Simulation summary

| crystal | symmetry | system | method | remark | result |
|---|---|---|---|---|---|
| amorphous indium-zinc oxide (1:3 In:Zn) | - | O atom (neighbours Zn at 1.89 Å (which has 4 O), Zn at 1.94 Å (3 O), In at 2.08 Å (5 O); 2.73 Å from the defect) at an O vacancy with one H 3.0 Å away (charge -1; as H on metal; the missing O was bonded to 1 In and 3 Zn; the metals nearest to the vacant site are Zn at 1.4 Å, Zn at 1.5 Å, In at 2.1 Å, Zn at 2.5 Å and Zn at 3.2 Å) | r²SCAN ΔSCF | not checked against measurements; a learned potential made the glass; it may ionize in a larger cell; metals trap two of the electrons, and in HSE06 such forms are almost never as stable as charge +1; without the cell's charged background, about 0.2 eV higher per unit of positive charge | core-level O 1s binding-energy shift (relative to its element's mean in the defect-free film) -0.86 eV |
| SiO2 on Si(001) | - | O atom (bonded to 2 Si at 1.63 Å with an angle of 129°; 2.8 Å from the defect's centre; 2.1 Å into the amorphous SiO2 from the interface) at an O dangling bond (backed by one Si) with added OH (charge 0; 3.0 Å into the amorphous SiO2 from the interface) in a stack | PBEsol ΔSCF on HSE06 geometries | atoms' shifts narrowly missed their lab check; one small model of the interface | core-level O 1s binding-energy shift (relative to the same atom without the defect) -0.22 eV; initial-state part of the O 1s shift (relative to the same atom without the defect) -0.26 eV; final-state (screening) part of the O 1s shift (relative to the same atom without the defect) 0.04 eV |
| rutile titania | P42/mnm, no. 136 | Ga_{Ti}–H_{i}, charge 0, atom: O with 1 H at 0.98 Å, 1 Ga at 2.03 Å and 2 Ti at 2.13 to 2.14 Å, 1.0 Å from the defect | HSE06 ΔSCF on r²SCAN geometries | such values missed their lab check | core-level O 1s binding-energy shift (relative to the perfect crystal) 1.77 eV |
| bare h-La2O3(0001) | - | surface O atom (bonded to O and 4 La; 2.1 Å below the adsorbate-free surface's top heavy atom) beside reacted SF6 (split into F4S (on La) and 2 × F (on La)), adsorbate coverage of 0.83 per nm² | PBEsol ΔSCF on r²SCAN+rVV10 geometries | its lab check passed, but had no case like this; the substrate's O line converged slowly; other products may be lower; a little less sure, as it converged slowly | core-level O 1s binding-energy shift (relative to the substrate's own line) 2.93 eV |
| amorphous In-Ga-Zn oxide (In:Ga:Zn = 2:1:2) | - | O atom (of a hydroxyl; neighbours Zn at 1.96 Å (which has 4 O), Zn at 1.96 Å (4 O), Zn at 2.19 Å (5 O); H at 0.978 Å; 0.98 Å from the defect) at interstitial H (charge +1; as a hydroxyl; nearest metals Zn at 2.4 Å, Zn at 2.5 Å, Zn at 2.5 Å, In at 2.6 Å and In at 3.0 Å) | HSE06 ΔSCF on r²SCAN geometries | a learned potential made the glass; includes a lasting rearrangement of the glass; without the cell's charged background, about 0.2 eV higher per unit of positive charge | core-level O 1s binding-energy shift (relative to its element's mean in the defect-free film) 1.42 eV |
| bare (110) face of InP | - | O atom (in CH3O; bonded to C, and to In of the surface) of the adsorbed product of the step MeOH → OMe* + H* (MeOH dissociates at a bond to H), adsorbate coverage of 0.68 per nm² | r²SCAN ΔSCF on r²SCAN+rVV10 geometries | not checked against measurements; the product may have lower forms | core-level O 1s binding-energy shift (relative to O bonded to H and C in gaseous MeOH) -4.56 eV; initial-state part of the O 1s shift (relative to O bonded to H and C in gaseous MeOH) -1.15 eV; final-state (screening) part of the O 1s shift (relative to O bonded to H and C in gaseous MeOH) -3.41 eV |
| amorphous Al2O3 film on amorphous InGaZn4O7 | - | O atom (bonded to 1 O at 1.45 Å, 1 Zn at 2.06 Å and 2 In at 2.24 to 2.27 Å; 3.5 Å from the defect's centre; 5.2 Å into the amorphous InGaZn4O7 from the interface) at interstitial O (charge 0; 2.5 Å into the amorphous InGaZn4O7 from the interface) in a stack | r²SCAN ΔSCF on HSE06 geometries | atoms' shifts narrowly missed their lab check; one small model of the interface; includes a wider rearrangement of the stack; atoms move off their sites | core-level O 1s binding-energy shift (relative to the mean line inside the amorphous InGaZn4O7 without the defect) 2.35 eV |
| amorphous oxide with a metal composition of In:Ga:Zn = 1:3:6 | - | O atom (neighbours Ga at 1.89 Å (which has 4 O), Zn at 1.93 Å (4 O), In at 2.07 Å (6 O)), quenched sample no. 5, free of defects | r²SCAN ΔSCF | not checked against measurements; a learned potential made the glass | core-level O 1s binding-energy shift (relative to its element's mean in the defect-free film) 0.12 eV |
| amorphous gallium-zinc oxide (2:1 Ga:Zn) | - | O atom (of a hydroxyl; neighbours Zn at 1.98 Å (which has 3 O), Zn at 2.00 Å (4 O); H at 0.977 Å; 0.98 Å from the defect) at interstitial H (charge -1; as a hydroxyl; nearest metals Zn at 2.2 Å, Zn at 2.5 Å, Ga at 2.5 Å, Ga at 2.7 Å and Ga at 2.7 Å) | LAK ΔSCF on r²SCAN geometries | a learned potential made the glass; the structure isn't a minimum in HSE06; metals trap two of the electrons; includes a lasting rearrangement of the glass; without the cell's charged background, about 0.2 eV higher per unit of positive charge | core-level O 1s binding-energy shift (relative to its element's mean in the defect-free film) 0.43 eV |
| amorphous In-Ga-Zn oxide (In:Ga:Zn = 3:2:1) | - | O atom (neighbours Ga at 1.88 Å (which has 4 O), Ga at 2.02 Å (5 O), In at 2.29 Å (5 O), In at 2.39 Å (6 O)), defect-free, quenched sample 4 | LAK ΔSCF on r²SCAN geometries | not checked against measurements; a learned potential made the glass | core-level O 1s binding-energy shift (relative to its element's mean in the defect-free film) 0.36 eV |
| o-Hf0.5Zr0.5O2(100)/a-SiO2 heterostructure | - | O atom (bonded to 1 Si at 1.60 Å and 1 Hf at 2.05 Å with an angle of 99°; 4.5 Å from the defect's centre; 0.9 Å into the amorphous SiO2 from the interface) at an O vacancy (charge -2; 0.4 Å into the orthorhombic Hf0.5Zr0.5O2 from the interface) in a stack | PBEsol ΔSCF on HSE06 geometries | atoms' shifts narrowly missed their lab check; one small model of the interface; the alloy is an ordered stand-in; includes this model's interface dipole | core-level O 1s binding-energy shift (relative to the mean line inside the orthorhombic Hf0.5Zr0.5O2 without the defect) -0.80 eV; initial-state part of the O 1s shift (relative to the mean line inside the orthorhombic Hf0.5Zr0.5O2 without the defect) -1.60 eV; final-state (screening) part of the O 1s shift (relative to the mean line inside the orthorhombic Hf0.5Zr0.5O2 without the defect) 0.80 eV |
| amorphous HfO2 film on amorphous SiO2 | - | O atom (bonded to 4 Hf at 2.06 to 2.44 Å; 4.1 Å from the defect's centre; 2.8 Å into the amorphous HfO2 from the interface) at interstitial O (charge -2; 0.3 Å into the amorphous SiO2 from the interface) in a stack | HSE06 ΔSCF | atoms' shifts narrowly missed their lab check; one small model of the interface; includes a wider rearrangement of the stack; atoms move off their sites | core-level O 1s binding-energy shift (relative to the mean line inside the amorphous HfO2 without the defect) -0.45 eV |
| monoclinic hafnium dioxide | - | Sn_{Hf}–V_{O}, charge -2, on the O site with 3 Hf at 2.04 to 2.14 Å, atom: O with 2 Hf at 1.98 to 2.08 Å and 1 Sn at 2.16 Å, 2.2 Å from the defect | PBEsol ΔSCF on r²SCAN geometries | such values missed their lab check | core-level O 1s binding-energy shift (relative to the same site in the perfect crystal) -0.86 eV; core-level O 1s binding-energy shift (relative to the mean over O's sites in the perfect crystal) -1.10 eV |
| GaN(0001)–Al2SiO5 interface structure | - | O atom (bonded to 1 Si at 1.62 Å and 2 Al at 1.81 to 2.09 Å; 3.1 Å from the defect's centre; 3.1 Å into the amorphous Al2SiO5 from the interface at the Ga face (0001) of GaN) at a Ga dangling bond (backed by three N) with added OH (charge 0; 0.2 Å into the amorphous Al2SiO5 from the interface at the Ga face (0001) of GaN) in a stack | PBEsol ΔSCF on HSE06 geometries | atoms' shifts narrowly missed their lab check; one small model of the interface | core-level O 1s binding-energy shift (relative to the same atom without the defect) 0.46 eV; initial-state part of the O 1s shift (relative to the same atom without the defect) 0.53 eV; final-state (screening) part of the O 1s shift (relative to the same atom without the defect) -0.07 eV |
| amorphous SiO2 film on amorphous InGaZnO4 | - | O atom (bonded to 2 In at 2.07 to 2.11 Å and 1 W at 2.22 Å; bonded to the added W; 6.0 Å into the amorphous InGaZnO4 from the other interface) at W on Ga's site with added H (charge +4; 6.8 Å into the amorphous InGaZnO4 from the interface) in a stack | r²SCAN ΔSCF on HSE06 geometries | atoms' shifts narrowly missed their lab check; one small model of the interface; includes a wider rearrangement of the stack; an unsure alignment | core-level O 1s binding-energy shift (relative to the mean line inside the amorphous InGaZnO4 without the defect) 0.67 eV |
| SiO2 on Si3N4 | - | added O atom (bonded to 2 Si at 1.61 to 1.62 Å with an angle of 121°; 2.9 Å into the amorphous Si3N4 from the interface) at interstitial O (charge 0; 2.9 Å into the amorphous Si3N4 from the interface) in a stack | r²SCAN ΔSCF on HSE06 geometries | atoms' shifts narrowly missed their lab check; one small model of the interface; atoms move off their sites; includes this model's interface dipole | core-level O 1s binding-energy shift (relative to the mean line inside the amorphous SiO2 without the defect) -0.65 eV |
| amorphous HfO2 film on amorphous Al2O3 | - | O atom (bonded to 3 Al at 1.78 to 1.93 Å; 4.3 Å from the defect's centre; 5.1 Å into the amorphous Al2O3 from the other interface) at an O vacancy (charge +2; 4.2 Å into the amorphous Al2O3 from the interface) in a stack | r²SCAN ΔSCF on HSE06 geometries | atoms' shifts narrowly missed their lab check; one small model of the interface; includes a wider rearrangement of the stack | core-level O 1s binding-energy shift (relative to the mean line inside the amorphous Al2O3 without the defect) 0.93 eV |
| amorphous oxide with a metal composition of In:Ga:Zn = 3:1:1 | - | O atom (neighbours In at 2.11 Å (which has 6 O), In at 2.11 Å (5 O), In at 2.17 Å (6 O), In at 2.58 Å (4 O); 3.72 Å from the defect) at an O vacancy holding one H (charge -1; as H on metal; the missing O was bonded to 2 In and 2 Zn; nearest metals Zn at 1.9 Å, In at 2.2 Å, In at 2.3 Å, Zn at 2.3 Å and Zn at 3.0 Å) | r²SCAN ΔSCF | not checked against measurements; a learned potential made the glass; it may ionize in a larger cell; metals trap two of the electrons, and in HSE06 such forms are almost never as stable as charge +1; without the cell's charged background, about 0.2 eV higher per unit of positive charge | core-level O 1s binding-energy shift (relative to its element's mean in the defect-free film) -0.22 eV |
| amorphous InGaZnO4 | - | O atom (neighbours Ga at 1.85 Å (which has 4 O), In at 2.12 Å (5 O), In at 2.14 Å (5 O); 3.62 Å from the defect) at an O vacancy with one H 2.4 Å away (charge -1; as H on metal; the missing O was bonded to 3 In and 1 Ga; the metals nearest to the vacant site are Ga at 1.4 Å, In at 1.9 Å, In at 2.1 Å, In at 2.5 Å and Ga at 3.4 Å) | HSE06 ΔSCF on r²SCAN geometries | not checked against measurements; a learned potential made the glass; it may ionize in a larger cell; metals trap two of the electrons, and in HSE06 such forms are almost never as stable as charge +1; without the cell's charged background, about 0.2 eV higher per unit of positive charge | core-level O 1s binding-energy shift (relative to its element's mean in the defect-free film) -0.18 eV |
| amorphous oxide with a metal composition of In:Ga:Zn = 1:1:2 | - | O atom (neighbours Zn at 1.96 Å (which has 4 O), In at 2.03 Å (4 O), In at 2.07 Å (5 O)), quenched sample no. 8, free of defects | LAK ΔSCF on r²SCAN geometries | not checked against measurements; a learned potential made the glass | core-level O 1s binding-energy shift (relative to its element's mean in the defect-free film) -0.32 eV |
| amorphous gallium-zinc oxide (1:2 Ga:Zn) | - | O atom (of a hydroxyl; neighbours Ga at 1.94 Å (which has 4 O), Zn at 2.04 Å (4 O), Zn at 2.10 Å (4 O); H at 0.983 Å; 0.98 Å from the defect) at interstitial H (charge -1; as a hydroxyl; nearest metals Ga at 2.3 Å, Zn at 2.4 Å, Zn at 2.6 Å, Zn at 2.7 Å and Zn at 3.0 Å) | HSE06 ΔSCF on r²SCAN geometries | a learned potential made the glass; metals trap two of the electrons, and in HSE06 such forms are almost never as stable as charge +1; includes a lasting rearrangement of the glass; without the cell's charged background, about 0.2 eV higher per unit of positive charge | core-level O 1s binding-energy shift (relative to its element's mean in the defect-free film) 2.43 eV |
| amorphous indium-gallium oxide (1:5 In:Ga) | - | O atom (neighbours Ga at 1.86 Å (which has 4 O), Ga at 1.87 Å (5 O), In at 2.05 Å (5 O); 3.35 Å from the defect) at an O vacancy (charge 0; the missing O was bonded to 1 In and 2 Ga; nearest metals Ga at 1.3 Å, Ga at 1.4 Å, In at 2.6 Å, Ga at 3.3 Å and In at 3.7 Å) | LAK ΔSCF on r²SCAN geometries | not checked against measurements; a learned potential made the glass | core-level O 1s binding-energy shift (relative to its element's mean in the defect-free film) 0.18 eV |
| amorphous Al2O3 film on amorphous In3GaZn2O8 | - | O atom (bonded to 1 H at 0.99 Å, 1 Al at 1.94 Å and 1 In at 2.27 Å; bonded to the added H; 0.6 Å into the amorphous In3GaZn2O8 from the interface) at an In vacancy with added H (charge 0; 1.7 Å into the amorphous In3GaZn2O8 from the interface) in a stack | PBEsol ΔSCF on HSE06 geometries | atoms' shifts narrowly missed their lab check; one small model of the interface | core-level O 1s binding-energy shift (relative to the same atom without the defect) 1.23 eV; initial-state part of the O 1s shift (relative to the same atom without the defect) 0.60 eV; final-state (screening) part of the O 1s shift (relative to the same atom without the defect) 0.63 eV |
| amorphous HfO2 film on amorphous In3GaZn2O8 | - | O atom (bonded to 1 Ga at 1.85 Å and 2 Hf at 2.00 to 2.15 Å; 0.4 Å into the amorphous HfO2 from the interface) in a stack | r²SCAN ΔSCF on HSE06 geometries | atoms' shifts narrowly missed their lab check; one small model of the interface | core-level O 1s binding-energy shift (relative to the mean line inside the amorphous HfO2) 0.68 eV |